{"formula": "ordered SrAl0.5In0.5Bi2", "sg": "Pmma", "case": "superlattice with 2/2 periodicity", "xc": "PET-MAD-S 1.6 (machine-learned potential)", "bulk modulus [GPa]": 35}
{"formula": "ordered RhAl0.5In0.5", "sg": "Fm-3m", "case": "superlattice with 1/1 periodicity", "xc": "MACE-MPA-0 (machine-learned potential)", "bulk modulus [GPa]": 166}